Formula	Space group	Case	Theory	Remark	Result	measured
La4PdPS2	P2/m	-	GAM	doubtful: it includes the strain energy of another functional's geometry	ΔEf -1.2 eV per atom	-
cobalt disilicide	C2/m	-	PET-OMat-S (machine-learned potential)	-	ΔEf -0.4 eV per atom	CoSi2 (Fm-3m): formation enthalpy = -102.8 kJ/mol
CsTaH6	R-3	-	PET-MAD-S 1.6 (machine-learned potential)	doubtful	lowest optical phonon frequency at Γ (imaginary shown as negative) -615.9 1/cm	-
AlBiO3	C2/m	-	r2SCAN meta-GGA	-	median ħω of optical transitions 6.946 eV	-
Y2Ni3ZnGe4	P-4m2	at 12 GPa	N12	-	electronic density of states near the Fermi level (within about 0.2 eV) 0.334 states/eV per atom	-
Cs2GeCl3Br	I4mm	on the lattice of Cs2SnCl3Br	DD-PBE0	doubtful: differences from other cells or methods may come from unequal k-meshes, smearings or other settings	theoretical bandgap 3.6 eV	-
Co2PtFe4	I4mm	-	DFT (PBEsol)	-	ΔEf 0.0 eV per atom	-
In5GaP4Sb2	Pmm2	+0.8% biaxial strain in the (010) plane	r2SCAN meta-GGA	doubtful: the gap is so narrow that the bands may be crossed or inverted	theoretical bandgap 0.1 eV	-
HfZr2Se6	P-31m	P-31m order with 67% unlike pairs	HSE06+D3	-	cell length a 6.514 Å; cell parameter along the c axis 6.320 Å; ρ 5.968 g cm⁻³; nearest-neighbor distance averaged over all atoms 2.666 Å	-
cubic perovskite TlNiF3	-	-2% biaxial strain in the (110) plane	DFT (PBEsol)	-	E_strain 5.008 meV per atom; average in-plane stress (σxx + σyy)/2 (tensile > 0) -3.097 GPa	-
UPtSn	P-62m	-	DFT (PBEsol)	-	electronic density of states near the Fermi level (within about 0.2 eV) 2.411 states/eV per atom; spin polarisation of the electronic states near the Fermi level 72.35 %; maximum local spin moment 2.200 μ_B	-
Cs4CuAgAs2	C2/m	-	WC	-	theoretical minimum vertical band gap 0.914 eV	-
Cu2HgSiS2Se2	Fmm2	-	PET-OMat-S+D3(BJ) (machine-learned potential)	-	bulk modulus K 73 GPa	-
Be2SnGePAs3	P1	at 1 GPa	HSE06 hybrid DFT	-	theoretical bandgap 1.3 eV	-
WNi4Al3	I4/mmm	-	PBEsol+DMFT	-	maximum PM-phase persistent d-shell moment 0.039 μ_B; max. d-shell μ_inst 0.989 μ_B; QP mass enhancement 1.166	-
In3GaAl4SbAs7	Pm	+3.6% biaxial strain in the (100) plane	HSE06 hybrid DFT	-	theoretical minimum vertical band gap 0.620 eV; E_strain 22.60 meV per atom; average in-plane stress (σxx + σyy)/2 (tensile > 0) 3.848 GPa	-